DFT results

r²SCAN run on FeLa2LiO6 [R-3], Fe-site vanadium, site fraction 1/4 (remark: not the ground state; doubtful) finished: substitution energy = -4.15 eV
r²SCAN run on Ru2BaAsP [I4mm], As-site Pb, site fraction 1/5 finished: substitution energy = 2.20 eV
r²SCAN+rVV10 run on Hf3Te2 [I4/mmm], Hf-site Re (10-fold site), site fraction 1/15 finished: substitution energy = 0.60 eV
mBEEF run on Ba2LaTaO6 [R-3], Cd substituting for La, 1 in 4 (remark: doubtful: it includes the strain energy of another functional's geometry) finished: substitution energy = 7.70 eV
SevenNet-0 (machine-learned potential) run on ordered AlP0.25As0.75 [Pmn2_1], Al-site Be (site 3 of 4), site fraction 1/16 finished: substitution energy = 0.75 eV
r²SCAN+D3(BJ) run on IrB3 [P63/mmc], Al substituting for B (6-fold site), 1 in 54 finished: substitution energy = 2.14 eV
PET-OMat-S (machine-learned potential) run on Mn2WSi [P4/mmm], Si-site Al, site fraction 1/8 finished: substitution energy = 0.10 eV
PBEsol run on Ir2AuZn4 [Cmmm], Ga substituting for Zn (11-fold site), 1 in 16 finished: substitution energy = -0.49 eV
PBEsol run on chalcopyrite zinc silicon diarsenide, Zn-site Cd, site fraction 1/8 finished: substitution energy = 0.43 eV
PET-OMat-S (machine-learned potential) run on SnCdAg2S4 [I-42m], S-site Bi, site fraction 1/16 finished: substitution energy = 1.70 eV
SevenNet-0 (machine-learned potential) run on CaAgTaS4 [Cmcm], La substituting for Ca, 1 in 4 finished: substitution energy = -0.93 eV
r²SCAN run on InPd2Y2 [P4/mbm], Pd-site Li, site fraction 1/12 finished: substitution energy = 1.66 eV
HSE06 run on Pd5In2Ge [Pbam], Si substituting for In, 1 in 8 finished: substitution energy = 0.14 eV
rVV10 run on Sn2Sb2STe4 [P-3m1], Te-site Br (6-fold site), site fraction 1/16 finished: substitution energy = -0.58 eV
LDA run on Bi2PtSe [R-3m], Se-site Te, site fraction 1/7 (remark: doubtful: it includes the strain energy of another functional's geometry) finished: substitution energy = 0.35 eV
PBEsol run on B1 zinc(II) oxide, O-site P, site fraction 1/27 finished: substitution energy = 5.43 eV
HSE06 run on chalcopyrite zinc tin antimonide, Sn-site Ta, site fraction 1/8 (remark: doubtful: it includes the strain energy of another functional's geometry) finished: substitution energy = 2.25 eV
PBEsol run on AlGa2PSb2 [Cm], Sb-site Te, site fraction 1/10 (remark: doubtful) finished: substitution energy = 0.25 eV
r²SCAN run on GaIn6 [C2/m], In-site Mg (next to 2 Ga and 10 In), site fraction 1/24 (remark: doubtful: it includes the strain energy of another functional's geometry) finished: substitution energy = -0.20 eV
HSE06 run on pyrite-type palladium diselenide, Pd-site Hf, site fraction 1/8 finished: substitution energy = -1.64 eV
LDA run on Ga4P2AsSb [P222_1], As-site Si, site fraction 1/4 (remark: doubtful: it includes the strain energy of another functional's geometry) finished: substitution energy = 1.23 eV
r²SCAN run on Zn2Cd2SeTe3 [P3m1], Te-site Bi (site 2 of 3), site fraction 1/12 finished: substitution energy = 1.91 eV
r²SCAN run on germanium [P-3m1], Be at a substitutional site, site fraction 1/36 (remark: doubtful) finished: substitution energy = 0.88 eV
PBEsol run on rock-salt YN [Fm-3m], Pt substituting for Y, 1 in 16 finished: substitution energy = 6.13 eV